Task: estimate the DFT (PBEsol) result for randomly placed Zn atoms on Al sites in cubic Al (Fm-3m, no. 225) (5.8 for every 100 atomic sites of the perfect crystal).
Answer: typical nearest-neighbour Zn–Zn separation 3.61 Å, typical separation of Zn from its nearest Al neighbour 2.81 Å and typical nearest-neighbour Al–Al separation 2.82 Å